Computed values

| Crystal | Space group | System | Functional | Result |
|---|---|---|---|---|
| Rh2ZnSi | P4/mmm, no. 123 | lattice fixed to that of Rh2ZnAl | WC | near-Fermi-level density of states (DOS, window half-width ≈ 0.2 eV) 0.359 states/eV per atom; mean Fermi velocity ⟨vF⟩ 4.728 10⁵ m/s |
| 2H-tantalum disulphide | P63/mmc, no. 194 | ε_[1-100] = +1.5%, uniaxial | DFT-r2SCAN | calculated VBM–CBM gap 0.0 eV |